DFT results

* TeS (P2$_1$2$_1$2$_1$, orthorhombic): r2SCAN+rVV10 and r2SCAN vibrational frequency with the highest IR intensity 226 cm-1, band strength A of the most intense IR absorption 203 km/mol, infrared intensity sum 384 km/mol, highest infrared-active longitudinal optical mode frequency 345 cm-1
* CsTbCdTe3 (Cmcm): r2SCAN+rVV10 and r2SCAN vibrational frequency with the highest IR intensity 107 cm-1, band strength A of the most intense IR absorption 265 km/mol, infrared intensity sum 747 km/mol, highest infrared-active longitudinal optical mode frequency 173 cm-1
* TiSn$_9$O$_{20}$ (C2/m, monoclinic): r2SCAN vibrational frequency with the highest IR intensity 411 cm-1, band strength A of the most intense IR absorption 5491 km/mol, infrared intensity sum 26808 km/mol, highest infrared-active longitudinal optical mode frequency 755 cm-1
* RbB$_3$O$_5$ (P2$_1$2$_1$2$_1$, orthorhombic): r2SCAN vibrational frequency with the highest IR intensity 964 cm-1, band strength A of the most intense IR absorption 771 km/mol, infrared intensity sum 7393 km/mol, highest infrared-active longitudinal optical mode frequency 1497 cm-1
* SrWON$_2$ (Pca2$_1$, orthorhombic): r2SCAN vibrational frequency with the highest IR intensity 772 cm-1, band strength A of the most intense IR absorption 1704 km/mol, infrared intensity sum 10233 km/mol, highest infrared-active longitudinal optical mode frequency 1032 cm-1
* Ca$_2$SnGeN$_4$ (Pmn2$_1$, orthorhombic): r2SCAN vibrational frequency with the highest IR intensity 511 cm-1, band strength A of the most intense IR absorption 979 km/mol, infrared intensity sum 7555 km/mol, highest infrared-active longitudinal optical mode frequency 793 cm-1
* MgZnNiTi$_3$O$_9$ (P3, trigonal): r2SCAN+U and HSE06 vibrational frequency with the highest IR intensity 533 cm-1, band strength A of the most intense IR absorption 3672 km/mol, infrared intensity sum 17292 km/mol, highest infrared-active longitudinal optical mode frequency 801 cm-1
* DyCl3 (Cmcm): r2SCAN+rVV10 and r2SCAN vibrational frequency with the highest IR intensity 164 cm-1, band strength A of the most intense IR absorption 264 km/mol, infrared intensity sum 642 km/mol, highest infrared-active longitudinal optical mode frequency 284 cm-1
* Y$_2$(SO$_4$)$_3$ (R$\bar{3}$c, rhombohedral): r2SCAN vibrational frequency with the highest IR intensity 1117 cm-1, band strength A of the most intense IR absorption 8131 km/mol, infrared intensity sum 15009 km/mol, highest infrared-active longitudinal optical mode frequency 1273 cm-1
* SnSb$_2$Te$_4$ (R$\bar{3}$m, rhombohedral): r2SCAN+rVV10 and r2SCAN vibrational frequency with the highest IR intensity 45 cm-1, band strength A of the most intense IR absorption 6639 km/mol, infrared intensity sum 7545 km/mol, highest infrared-active longitudinal optical mode frequency 162 cm-1
* α-GdB$_3$O$_6$: r2SCAN and HSE06 vibrational frequency with the highest IR intensity 1420 cm-1, band strength A of the most intense IR absorption 2410 km/mol, infrared intensity sum 10071 km/mol, highest infrared-active longitudinal optical mode frequency 1580 cm-1
* SmTiO$_3$Cl (C2/m, monoclinic): r2SCAN vibrational frequency with the highest IR intensity 227 cm-1, band strength A of the most intense IR absorption 1016 km/mol, infrared intensity sum 6781 km/mol, highest infrared-active longitudinal optical mode frequency 807 cm-1
* rock-salt KI: r2SCAN+rVV10 and r2SCAN vibrational frequency with the highest IR intensity 110 cm-1, band strength A of the most intense IR absorption 120 km/mol, infrared intensity sum 120 km/mol, highest infrared-active longitudinal optical mode frequency 143 cm-1 [experimental value: zone-centre LO phonon = 139 cm⁻¹ (cubic)]
* BiZn$_2$VO$_6$ (P$\bar{1}$, triclinic): r2SCAN vibrational frequency with the highest IR intensity 739 cm-1, band strength A of the most intense IR absorption 1268 km/mol, infrared intensity sum 7768 km/mol, highest infrared-active longitudinal optical mode frequency 916 cm-1
* spinel Lu$_2$CdSe$_4$: r2SCAN+rVV10 and r2SCAN vibrational frequency with the highest IR intensity 136 cm-1, band strength A of the most intense IR absorption 1015 km/mol, infrared intensity sum 1559 km/mol, highest infrared-active longitudinal optical mode frequency 223 cm-1
* Er$_2$Zn(SO$_4$)$_2$(TeO$_3$)$_2$ (P$\bar{1}$, triclinic): r2SCAN vibrational frequency with the highest IR intensity 1164 cm-1, band strength A of the most intense IR absorption 2305 km/mol, infrared intensity sum 14197 km/mol, highest infrared-active longitudinal optical mode frequency 1229 cm-1
* AgV(SO$_4$)$_2$ (R$\bar{3}$, rhombohedral): r2SCAN+U and HSE06 vibrational frequency with the highest IR intensity 1015 cm-1, band strength A of the most intense IR absorption 5199 km/mol, infrared intensity sum 10040 km/mol, highest infrared-active longitudinal optical mode frequency 1267 cm-1
* CaLa$_2$FeO$_6$ (C2/m, monoclinic): r2SCAN+U and HSE06 vibrational frequency with the highest IR intensity 210 cm-1, band strength A of the most intense IR absorption 1524 km/mol, infrared intensity sum 9543 km/mol, highest infrared-active longitudinal optical mode frequency 709 cm-1
* CsCrCl$_3$ (C2/c, monoclinic): r2SCAN+U+rVV10 and HSE06 vibrational frequency with the highest IR intensity 302 cm-1, band strength A of the most intense IR absorption 134 km/mol, infrared intensity sum 535 km/mol, highest infrared-active longitudinal optical mode frequency 332 cm-1
* SnH5C2PO3 (Cc): r2SCAN+rVV10 and r2SCAN vibrational frequency with the highest IR intensity 961 cm-1, band strength A of the most intense IR absorption 764 km/mol, infrared intensity sum 4148 km/mol, highest infrared-active longitudinal optical mode frequency 3101 cm-1
* PbBi$_4$Te$_7$ (P$\bar{3}$m1, trigonal): r2SCAN+rVV10 and r2SCAN vibrational frequency with the highest IR intensity 60 cm-1, band strength A of the most intense IR absorption 4806 km/mol, infrared intensity sum 5989 km/mol, highest infrared-active longitudinal optical mode frequency 142 cm-1
* HgZnS2 (P-4m2): r2SCAN vibrational frequency with the highest IR intensity 210 cm-1, band strength A of the most intense IR absorption 746 km/mol, infrared intensity sum 1322 km/mol, highest infrared-active longitudinal optical mode frequency 307 cm-1
* ReTe$_2$ (P$\bar{1}$, triclinic): r2SCAN+rVV10 and r2SCAN vibrational frequency with the highest IR intensity 181 cm-1, band strength A of the most intense IR absorption 94.1 km/mol, infrared intensity sum 235 km/mol, highest infrared-active longitudinal optical mode frequency 251 cm-1
* WO$_2$(TeO$_3$) (Cc, monoclinic): r2SCAN vibrational frequency with the highest IR intensity 618 cm-1, band strength A of the most intense IR absorption 2461 km/mol, infrared intensity sum 11634 km/mol, highest infrared-active longitudinal optical mode frequency 997 cm-1